Calculated properties

r2SCAN+rVV10 predicts that rhombohedral C1 Sb2 Ta2 [R-3m, No. 166] has a density of states at the Fermi level with spin-orbit coupling of 0.43 per eV per atom.
DFT-r2SCAN predicts that FePt5 [Cmmm] has a density of states at the Fermi level with spin-orbit coupling of 0.80 per eV per atom and an atomization energy per atom with SOC of 5.26 eV atom⁻¹.